First-principles data

According to r2SCAN+rVV10, monoclinic ordered CsBr0.5Cl2.5 in No. 11 has a ΔE_f of -1.33 eV atom⁻¹.

According to PBEsol, Reuss's bound at 300 K, tetragonal NaZnBi in No. 129 has a B_R (300 K, PBEsol) of 25 GPa.

According to r2SCAN+rVV10, Cr2GaN MAX phase has a cell volume per atom of 11.5 A^3/atom.

According to DD-r2SCANH with spin-orbit coupling, rhombohedral thallium lead trichloride in No. 161 has a calculated E_g of 4.38 eV.